the CaS(100)/SrTiN2(001) heterojunction was studied in r2SCAN+rVV10 with HSE06 band edges, where its valence band lineup (CaS measured from SrTiN2) equals -0.0510 eV and its conduction band lineup (CaS measured from SrTiN2) equals 1.43 eV. Within r2SCAN+rVV10, GaSb(111)A deposited on hexagonal MoS2(0001) is found to have a work per unit area to separate the interface into two free surfaces of 0.195 J m-2, a minimum atom–atom distance between film and substrate of 3.14 Å and an interface dipole of -0.471 eV. Within r2SCAN+rVV10 with HSE06 band edges, the KBrO3(11-20)/CaMg2As2(0001) heterojunction is found to have a valence band lineup (KBrO3 measured from CaMg2As2) of -3.82 eV and a conduction band lineup (KBrO3 measured from CaMg2As2) of -0.880 eV. Within r2SCAN+rVV10 with HSE06 band edges, the SrTiO3(110)/Rb2SnCl6(110) heterojunction is found to have a valence band lineup (SrTiO3 measured from Rb2SnCl6) of 2.03 eV and a conduction band lineup (SrTiO3 measured from Rb2SnCl6) of 1.59 eV. R-3m Ti8C5(0001) on Pnma BaCO3(100), fit 2 was studied in r2SCAN+rVV10, where its minimum atom–atom distance between film and substrate equals 1.27 Å and its interface dipole equals 2.24 eV. GaN covered by B0.7Y0.3O1.5 was studied in r2SCAN with hybrid band edges (remark: a learned potential made the glass), where its valence-edge offset (hole barrier) equals 1.55 eV. Within r2SCAN+rVV10 with HSE06 band edges, a SrNbO3(010)/SrWO4(001) Schottky contact (remark: this method failed a lab check: a barrier's change between two metals on one substrate) is found to have a barrier height ΦBn of 0.818 eV and a barrier height ΦBp of 5.13 eV. Within r2SCAN+rVV10, I4/mmm NbGa3(101) on R-3m B(11-20) (remark: this method failed a lab check: work of separation) is found to have a work per unit area to separate the interface into two free surfaces of 2.98 J m-2. Within HSE06+SOC, the SiGe (Ge fraction 0.78125)/Ge heterojunction, pseudomorphic on Ge(001) is found to have a conduction band lineup (Ge measured from Si0.21875Ge0.78125) of 0.0388 eV, a valence band lineup (Si0.21875Ge0.78125 measured from Ge) of -0.136 eV, a calculated band gap of Si0.21875Ge0.78125 of 0.813 eV and a calculated band gap of Ge of 0.716 eV. Within r2SCAN+rVV10, TiN(100) deposited on CdF2(110) is found to have a minimum atom–atom distance between film and substrate of 1.95 Å and an interface dipole of -0.996 eV. Within r2SCAN+rVV10, P-6m2 TaN(11-20) on P63/mmc AgCoO2(0001) is found to have a minimum atom–atom distance between film and substrate of 2.77 Å and an interface dipole of 0.686 eV. Within r2SCAN+rVV10 with HSE06 band edges, monolayer BiOCl stacked on monolayer PtS2 is found to have a conduction band lineup (BiOCl measured from PtS2) of -0.414 eV.